gas-phase reaction LaCl2I → LaCl2 + I by PBE0-D3(BJ) => La-I distance to the leaving ligand in the reactant 2.970 Å, total Wiberg-Mayer bond order to the leaving ligand 1.05, relaxed force constant of the bond that breaks 112 N/m, Bader charge on the leaving ligand in the reactant -0.67 e, electronic dissociation energy to unrelaxed fragments 405 kJ/mol